Task: estimate the r²SCAN result for orthorhombic intermetallic HfZnGa (space group Imma).
Answer: resistivity times mean free path along worst axis 21.1 ×10⁻¹⁶ Ω m²

Q: What does r²SCAN give for orthorhombic intermetallic RhGa₂Al (space group Cmcm)?
A: The volume is 15 Å³ per atom.

Q: What does r²SCAN give for tetragonal BeZnGe₂As₄ (space group I4̄2m)?
A: The field gradient Vzz (As) is -21.7 ×10²¹ V/m², the field gradient's asymmetry (As) is 0.63, the quadrupole coupling size (As) is 164 MHz and the highest NQR line (As) is 87.0 MHz.

Task: estimate the r²SCAN result for orthorhombic uranium rhodium silicide URhSi (space group Pnma).
Answer: electrons per atom (filled shells, Si 3p) 2.5 and band centre from the Fermi level (filled shells, Si 3p) -3.33 eV

Q: What does r²SCAN give for Fe2Ni3Pt (space group C2/m)?
A: The sizes of spin moments (with spin-orbit coupling, Fe) is 3.14 μB, the sizes of spin moments (with spin-orbit coupling, Ni) is 0.76 μB, the sizes of spin moments (with spin-orbit coupling, Pt) is 0.36 μB and the net spin moment (with spin-orbit coupling) is 8.51 μB per formula unit.

Q: What does r2SCAN shifted to the HSE06 gap give for LiBa2Al(CN2)4 (space group P212121)?
A: The onset of direct absorption at 1 per μm is 5.72 eV, the calculated onset above band gap is 0.28 eV, the onset of direct absorption at 10 per μm is 6.18 eV, the direct absorption at 589 nm is 0.00 per μm and the efficiency of an ideal solar cell 0.5 μm thick by direct absorption is 0.0 %.

Q: What does r²SCAN give for orthorhombic intermetallic Mo₂Rh₆Pt (space group Fmmm)?
A: The plasma frequency is 4.82 eV, the rms Fermi velocity is 3.58 ×10⁵ m/s, the resistivity times mean free path is 8.70 ×10⁻¹⁶ Ω m², the lowest plasma frequency is 3.86 eV, the highest plasma frequency is 5.62 eV and the resistivity times mean free path along best axis is 6.54 ×10⁻¹⁶ Ω m².

Task: estimate the r2SCAN shifted to the HSE06 gap result for hexagonal barium aluminum nitride Ba₃AlN₃ (space group P6₃/m).
Answer: calculated onset above band gap 0.49 eV, onset of direct absorption at 10 per μm 2.09 eV, direct absorption at 589 nm 10 per μm and efficiency of an ideal solar cell 0.5 μm thick by direct absorption 19.3 %

Task: estimate the r2SCAN+rVV10 result for monoclinic copper chromium telluride CuCrTe₄ (space group P2/m).
Answer: volume 26 Å³ per atom

Task: estimate the r²SCAN result for monoclinic Ru₂As₃P (space group Pm).
Answer: elastic constant (C11) 344 GPa, elastic constant (C12) 112 GPa, elastic constant (C13) 106 GPa, elastic constant (C22) 280 GPa, elastic constant (C23) 43.0 GPa and elastic constant (C33) 415 GPa

Task: estimate the HSE result for trigonal RbTaTeO₆ (space group P3̄1c).
Answer: calculated band gap 4.0 eV

Q: What does r²SCAN give for hexagonal hafnium nickel germanide Hf₆NiGe₂ (space group P6̄2m)?
A: The volume is 19 Å³ per atom.

Task: estimate the r2SCAN+U result for tetragonal potassium gold plutonium oxide K₂AuPuO₆ (space group I4/mmm).
Answer: field gradient Vzz (K) -0.45 ×10²¹ V/m², field gradient's asymmetry (K) 0.00, quadrupole coupling size (K) 0.663 MHz and highest NQR line (K) 0.332 MHz

Q: What does r²SCAN give for orthorhombic intermetallic Pd₅PtCu₆ (space group Cmmm)?
A: The elastic constant (C44) is 98.3 GPa, the elastic constant (C55) is 98.9 GPa and the elastic constant (C66) is 16.3 GPa.

Task: estimate the r²SCAN result for hexagonal intermetallic Zr₂Rh₃Al (space group P6₃/mmc).
Answer: plasma frequency 3.61 eV, rms Fermi velocity 3.56 ×10⁵ m/s, resistivity times mean free path 14.4 ×10⁻¹⁶ Ω m², lowest plasma frequency 2.93 eV, highest plasma frequency 4.69 eV and resistivity times mean free path along best axis 9.26 ×10⁻¹⁶ Ω m²

Task: estimate the HSE result for suolunite (Ca₂Si₂O₅(OH)₂·H₂O).
Answer: calculated least direct gap 7.07 eV and calculated band gap with spin-orbit coupling 7.07 eV